Simulation summary

## B-Ta2O5, In substitutional on Ta (InTa), optimal growth conditions for doping, In at -3.33 eV and Ta at -8.07 eV on a chemical-potential scale where the pure elements are 0
r2SCAN with HSE06 band edges + a polaron self-interaction correction results
remark: not checked against measurements
formation energy at the VBM for charge state -1: 5.03 eV